DFT results

Hg2SO4 [P2/c] / DFT-r2SCAN / electronic band gap at the r2SCAN level without SOC 2.40 eV
MgAuIn<sub>2</sub> [Cmcm, no. 63] / DFT-r2SCAN / average QTAIM charge of Mg 1.53 e / average QTAIM charge of Au -1.76 e / average QTAIM charge of In 0.11 e